First-principles data

Fe3Ni4 (space group R3, No. 146) / r2SCAN+rVV10 (remark: doubtful: the average over energy may be far from the value at the Fermi level itself, and can even change the other way) / density of states N(E) averaged over approximately E_F ± 0.2 eV 0.795 states/eV per atom
Mn2PtPdNi4 (space group Pmm2) / rMS-RPBEl / density of states N(E) averaged over approximately E_F ± 0.2 eV 0.559 states/eV per atom / near-E_F spin polarization -19.81 % / largest single-site spin moment (m_max) 3.719 μ_B
Ta5Cu3 (space group P4/mmm, No. 123) / BEEF-vdW / density of states N(E) averaged over approximately E_F ± 0.2 eV 0.780 states/eV per atom
CoNi4Ag3 (space group P4mm, No. 99) / r2SCAN / density of states N(E) averaged over approximately E_F ± 0.2 eV 0.787 states/eV per atom / near-E_F spin polarization -59.49 % / largest single-site spin moment (m_max) 2.037 μ_B
Zr2RuGe2 (space group P4/mbm), +1% uniaxial strain along [110] / HSE06 / density of states N(E) averaged over approximately E_F ± 0.2 eV 0.239 states/eV per atom / strain energy E_s 1.496 meV atom⁻¹ / uniaxial tensile stress (negative in compression) 2.768 GPa
Ni3HgAl2 (space group P4/mmm, No. 123) / SG4 / density of states N(E) averaged over approximately E_F ± 0.2 eV 0.470 states/eV per atom
Sr2Rh4NiP3 (space group P-4m2, No. 115), under biaxial strain of +2% in the (100) plane / HSE06 / density of states N(E) averaged over approximately E_F ± 0.2 eV 0.318 states/eV per atom / near-E_F spin polarization -2.52 % / largest single-site spin moment (m_max) 0.896 μ_B
Fe3Al2 (space group Fdd2, No. 43), ε_biax = -2.4% in the (010) plane, all other strains zero / PBEsol / density of states N(E) averaged over approximately E_F ± 0.2 eV 0.813 states/eV per atom / near-E_F spin polarization -28.30 % / largest single-site spin moment (m_max) 1.932 μ_B / average in-plane normal stress (+ tensile, − compressive) -9.768 GPa
NdNi4Cu (space group Cmmm, No. 65), under biaxial strain of +1.5% in the (001) plane / PBEsol (remark: doubtful: the run may have ended in a false, metastable or unconverged electronic or spin state) / density of states N(E) averaged over approximately E_F ± 0.2 eV 2.781 states/eV per atom / near-E_F spin polarization 80.35 % / strain energy E_s 12.74 meV atom⁻¹
PtTa2S2Se4 (space group P3m1) / r2SCAN+D3(BJ) / density of states N(E) averaged over approximately E_F ± 0.2 eV 0.685 states/eV per atom
Pb2RuTaO6 (space group P4/mmm, No. 123), under biaxial strain of -2% in the (110) plane / r2SCAN / density of states N(E) averaged over approximately E_F ± 0.2 eV 0.218 states/eV per atom / near-E_F spin polarization -92.20 % / largest single-site spin moment (m_max) 0.774 μ_B / strain energy E_s 10.40 meV atom⁻¹ / average in-plane normal stress (+ tensile, − compressive) -6.419 GPa
Fe4IrNiSi2 (space group P-4m2, No. 115) / r2SCAN / density of states N(E) averaged over approximately E_F ± 0.2 eV 0.357 states/eV per atom / near-E_F spin polarization 9.85 % / largest single-site spin moment (m_max) 2.977 μ_B / m_L (most magnetic element) 0.044 μ_B
BaLaFeBiO6 (space group Cm) / r2SCAN / density of states N(E) averaged over approximately E_F ± 0.2 eV 0.084 states/eV per atom / near-E_F spin polarization -32.96 % / largest single-site spin moment (m_max) 3.890 μ_B
Ir2Co7Ni (space group P3m1, No. 156), at 5 gigapascals / LDA / density of states N(E) averaged over approximately E_F ± 0.2 eV 1.164 states/eV per atom / near-E_F spin polarization -8.57 % / largest single-site spin moment (m_max) 1.594 μ_B
Mo8Ru (space group I4/mmm, No. 139) / optB88-vdW / density of states N(E) averaged over approximately E_F ± 0.2 eV 0.934 states/eV per atom
Fe4Ir2GaGe (space group P-4m2) / PBEsol+SOC / density of states N(E) averaged over approximately E_F ± 0.2 eV 0.565 states/eV per atom / largest single-site spin moment (m_max) 2.772 μ_B / maximum magnitude of the site-projected orbital moment 0.087 μ_B
PdCuSn6 (space group R-3, No. 148), at the lattice parameters of PdAuSn6 / r2SCAN+rVV10 (remark: doubtful) / density of states N(E) averaged over approximately E_F ± 0.2 eV 0.413 states/eV per atom
Y4PdGa3 (space group Imm2, No. 44) / HSE06 / density of states N(E) averaged over approximately E_F ± 0.2 eV 0.498 states/eV per atom
Hg2ZnS3 (space group P-3m1, No. 164) / HSE06 / density of states N(E) averaged over approximately E_F ± 0.2 eV 0.229 states/eV per atom
ZnCoSe2 (space group P-4m2, No. 115) / r2SCAN+SOC (remark: not the ground state) / density of states N(E) averaged over approximately E_F ± 0.2 eV 0.100 states/eV per atom / largest single-site spin moment (m_max) 2.418 μ_B / maximum magnitude of the site-projected orbital moment 0.101 μ_B
MoWSb3 (space group Cm, No. 8) / SCAN / density of states N(E) averaged over approximately E_F ± 0.2 eV 0.392 states/eV per atom
TaNbVN3 (space group P3m1, No. 156), ε_biax = +1.5% in the (0001) plane, all other strains zero / WC / density of states N(E) averaged over approximately E_F ± 0.2 eV 0.147 states/eV per atom / strain energy E_s 10.65 meV atom⁻¹ / average in-plane normal stress (+ tensile, − compressive) 11.47 GPa
NbNi2 (space group Fd-3m, No. 227) / LAK / density of states N(E) averaged over approximately E_F ± 0.2 eV 1.660 states/eV per atom
Co5Ga3 (space group Cmmm, No. 65) / r2SCAN / density of states N(E) averaged over approximately E_F ± 0.2 eV 0.353 states/eV per atom / near-E_F spin polarization 8.47 % / largest single-site spin moment (m_max) 2.154 μ_B
Co2Ag3Al3 (space group P4/mmm) / r2SCAN / density of states N(E) averaged over approximately E_F ± 0.2 eV 0.360 states/eV per atom / near-E_F spin polarization -19.76 % / largest single-site spin moment (m_max) 1.254 μ_B
PbNiO3 (space group Pm-3m, No. 221) / r2SCAN (remark: doubtful) / density of states N(E) averaged over approximately E_F ± 0.2 eV 0.622 states/eV per atom
LuCo (space group R-3m, No. 166) / r2SCAN / density of states N(E) averaged over approximately E_F ± 0.2 eV 0.909 states/eV per atom / average v_F 3.846 10⁵ m/s / near-E_F spin polarization -40.15 % / largest single-site spin moment (m_max) 1.430 μ_B / energy relative to the Cmcm phase 385.1 meV atom⁻¹
GeSe2 (space group R-3m), on the lattice of HfSe2 / LDA / density of states N(E) averaged over approximately E_F ± 0.2 eV 0.531 states/eV per atom / average v_F 2.780 10⁵ m/s
Ni8FeCo (space group Cmmm, No. 65) / r2SCAN / density of states N(E) averaged over approximately E_F ± 0.2 eV 0.957 states/eV per atom / near-E_F spin polarization -71.70 % / largest single-site spin moment (m_max) 3.047 μ_B
YCu4Al2 (space group I4/mmm) / HSE06 / density of states N(E) averaged over approximately E_F ± 0.2 eV 0.294 states/eV per atom
MgLuPd4In2 (space group R-3m, No. 166), +1.5% strain applied along the [0001] axis / AM05 / density of states N(E) averaged over approximately E_F ± 0.2 eV 0.372 states/eV per atom
Ti2Se3 (space group R-3m, No. 166) / GFN1-xTB (tight binding) / density of states N(E) averaged over approximately E_F ± 0.2 eV 4.699 states/eV per atom